DFT results

HSE06 predicts that Hf on Al's site next to a vacancy of O in α-Al2O3 (R-3c) (charge 0, spin 1/2, about C1 symmetry, nucleus: Al with 5 O at 1.81 to 2.02 Å, 2.69 Å from the atom with the most spin) has a ²⁷Al quadrupolar coupling constant of -7.48 MHz, an electric field gradient asymmetry parameter of 0.28, a site spin magnetisation (Voronoi-cell integration) of 0.143 electrons, an atomic s spin population ρ_s (PAW sphere) of 0.021 electrons, a p-orbital spin population in the atom's PAW sphere of 0.033 electrons and a d-projected spin magnetization within the atom's PAW sphere of 0.014 electrons.
HSE06 gives a Ga-on-Al substitution complexed with an O-on-N substitution in wurtzite aluminum nitride (charge 0, spin 1/2, about Cs symmetry, nucleus: Al with 4 N at 1.87 to 1.90 Å, 3.09 Å from the atom with the most spin, mean of 2 alike) (remark: this charge is never the stable one) a ²⁷Al quadrupolar coupling constant of 2.00 MHz, an electric field gradient asymmetry parameter of 0.29, a site spin magnetisation (Voronoi-cell integration) of 0.010 electrons, an atomic s spin population ρ_s (PAW sphere) of 0.002 electrons, a p-orbital spin population in the atom's PAW sphere of 0.002 electrons and a d-projected spin magnetization within the atom's PAW sphere of 0.002 electrons.